With DFT-PBEsol, we obtain for Ca4Mg2As2BiSb (space group Cm) a hole effective mass (harmonic mean over directions) of 0.428 m0.
Calculations on Pt$_2$S$_6$V (space group R-3, rhombohedral) (alternating spin-up and spin-down (10-10) planes) with rVV10 yield a total magnetic moment per atom of 0.00 Bohr magnetons per atom.
Calculations on hexagonal close-packed Lu (+0.75% [11-20] uniaxial strain) with vdW-DF2 yield a density of states within about 0.2 eV of the Fermi energy of 1.788 states/eV per atom, an average Fermi velocity of 2.831 10⁵ m/s, a ΔE vs. the undeformed cell of 0.351 meV/atom and a σ$_{uniaxial}$ (tensile > 0) of 0.555 GPa.
Calculations on Nd2CuO4 (space group I4/mmm) with DFT (LDA) yield a total magnetic moment per atom of 0.79 Bohr magnetons per atom.